Computed values

- Au4 Si3 Sn1 Sr2 (P4̄m2): r2SCAN lightness in the CIE L*a*b* color space 73, a* (CIELAB colour) 5, CIELAB b* 0.00, C*_ab 5